- a-SiO₂ (4.1 OH/nm²), Si atom (in SiH2; bonded to 2 H, and to 2 O of the surface) of the adsorbed product of the step O-H* + O-SiH2I* → (O)2SiH2* + HI (earlier: SiH2I2 binds at O-H and loses I as HI), 0.69 nm⁻² coverage: HSE06 ΔSCF on r²SCAN+rVV10 geometries (remark: its lab check passed, but had no case like this; one small patch, and a learned potential made the glass; the surface is metastable, as it has a lower form; the product may have lower forms) Si 2p3/2 core-level binding energy (CLBE, from the surface's pre-adsorption vacuum level, aligned to one measured peak) 108.26 eV, Si 2p3/2 CLS relative to the substrate component -0.65 eV
- bare Si(100) slab with p(2×2) dimer buckling, surface Si atom (bonded to 3 Si, and to O of the adsorbate; 0.4 Å below the adsorbate-free surface's top heavy atom) beside intact adsorbed Cr(CO)6, 0.85 nm⁻² coverage: HSE06 ΔSCF on r²SCAN+rVV10 geometries (remark: its lab check passed, but had no case like this; less sure, as electrons probably drifted into a level that the hole pulls down) Si 2p3/2 core-level binding energy (CLBE, from the surface's pre-adsorption vacuum level, aligned to one measured peak) 105.43 eV, Si 2p3/2 CLS relative to the substrate component 1.13 eV
- β-Si₃N₄ (0001) surface without adsorbates, surface Si atom (bonded to 3 N, and to C of the adsorbate; 0.2 Å below the adsorbate-free surface's top heavy atom; one of 2 alike) beside reacted ZnEt2 (split into C2H5Zn (on N and Si) and C2H5 (on Si)), 0.67 nm⁻² coverage: PBEsol ΔSCF on r²SCAN+rVV10 geometries (remark: its lab check passed, but had no case like this; the surface is metastable, as it has a lower form; other products may be lower) Si 2p3/2 core-level binding energy (CLBE, from the surface's pre-adsorption vacuum level, aligned to one measured peak) 106.06 eV, Si 2p3/2 CLS relative to the substrate component -0.67 eV
- H:Si₀.₅Ge₀.₅(100)-(2×1) with both atoms of every dimer singly H-terminated, surface Si atom (bonded to Si and 2 Ge, and to O of the adsorbate; level with the adsorbate-free surface's top heavy atom) beside reacted MeCHO (turned into C2H5O (with H from the slab, on Si)), 0.82 nm⁻² coverage: HSE06 ΔSCF on r²SCAN+rVV10 geometries (remark: one random arrangement of the alloy; other products may be lower) Si 2p3/2 core-level binding energy (CLBE, from the surface's pre-adsorption vacuum level, aligned to one measured peak) 104.76 eV, Si 2p3/2 CLS relative to the substrate component 0.76 eV